First-principles data

compound & system & method & remark & lg D$_{defect}$ (D in cm²/s, 300 °C) & log10 surface mass diffusivity δD [cm³/s], stoichiometric crystal, 100 °C & log10 surface mass diffusivity δD [cm³/s], stoichiometric crystal, 300 °C & log10 surface mass diffusivity δD [cm³/s], stoichiometric crystal, 400 °C \\
\hline
surface vacancy V_Sc on L1_2-structured Al$_{3}$Sc(100) with both Al and Sc in the top layer & most stable termination, unreconstructed & RPBE + transition-state theory with r2SCAN vibrations & the same calculation in r2SCAN missed its lab check on pure metals' adatoms & -18.8 & -42.9 & -30.4 & -27.0 \\